crystal, symmetry, functional, magnetic moment [μB/atom]
Ca₂Fe₂As₂N, "C2/m, #12", r2SCAN, 0.00